α-GeTe (R3m), (11-20) surface, 10.4 Å film by r2SCAN -> mean distance to the nearest neighbour 2.681 Å, distance between the film's outermost nuclei 8.297 Å, shortest distance between two atoms 2.607 Å
mohite (Cu2SnS3), (010) facet, 11.4 Å thin film by PBEsol -> electron affinity 4.84 eV